DFT results

r2SCAN run on AuSnSbTe₃ [P2₁/m], (010) facet, film thickness 4.3 Å finished: theoretical lowest direct bandgap = 0.941 eV
PBEsol run on RbNaS [P4/nmm], (100) facet, film thickness 4.7 Å finished: theoretical lowest direct bandgap = 1.504 eV
HSE12s run on Mg₃BN₃ [P4/mmm] finished: theoretical lowest direct bandgap = 1.609 eV
HSE06 run on SnS [P2₁2₁2₁] finished: theoretical lowest direct bandgap = 1.741 eV [lab value: SnS (α, orthorhombic): smallest direct gap = 1.3 eV]